DFT results

BaTaS3 (space group P63/mmc), (10-10) surface, 5.9 Å film; PBE; work function Φ 2.8 eV
SnGe2C (space group R3m); PBEsol; lattice constant a 3.770 Å; cell length c 18.75 Å
monoclinic SiGeN2O (space group P2_1); PBEsol; calculated largest energy gap near the Fermi level 3.544 eV; calculated energy of the lowest unoccupied state relative to the highest occupied state 3.544 eV
alpha-PbO2-type germanium oxide (space group Pbcn), (100) slab, 4.4 Å thick film; PBE+D3; VBM depth below vacuum 8.0 eV
rhombohedral silver tantalate (space group R-3c), neutral Ta-site vacancy, pure-element reservoirs, 40-atom supercell; PET-OMat-S (machine-learned potential); energy of formation 12.8 eV
trigonal GaAl2P2As (space group P3m1), Hg-for-Al substitution (next to 3 As and 1 P), 1 out of 8; SevenNet-l3i5 (machine-learned potential); substitution energy E_sub 1.8 eV
tetragonal Fe2Co2PtNi (space group P4/mmm), (110) slab, 8.2 Å thick film; PBE; calculated energy gap 0.0 eV
monoclinic LaYTa2O8 (space group C2); PBE; cell volume per atom 13 Å³/atom
Sn2S3Se, Zr substituting for Sn (next to 5 S and 1 Se) in a sheet, 1 in 12; LDA; EA 5.7 eV
orthorhombic LiTi2O4 (space group Imm2), (010) slab, 4.0 Å thick film; r2SCAN+D3(BJ); N(E) within ~0.2 eV of EF 0.463 states/eV per atom
trigonal AlBN2 (space group P3m1), (11-20) slab, 5.7 Å thick film; PBEsol; EA 2.8 eV
triclinic ReSb4 (space group P-1); PET-OMAD-S (machine-learned potential); cell volume per atom 26 Å³/atom
orthorhombic cobalt ditelluride (space group Pnnm), (010) slab, 9.4 Å thick film; MACE-MPA-0 (machine-learned potential); surface energy per unit area 0.3 J m-2
orthorhombic CoNiB (space group Fmmm), (110) slab, 7.2 Å thick film; PBE; N(E) within ~0.2 eV of EF 0.991 states/eV per atom; spin polarization near EF -43.96 %; largest atomic spin magnetic moment 1.282 μ_B
orthorhombic In2TeS (space group Pmn2_1); PET-MAD-S 1.6 (machine-learned potential); cell volume per atom 29 Å³/atom
tetragonal Nb2Cr2CN (space group P4mm); PBEsol; ΔEf -0.7 eV per atom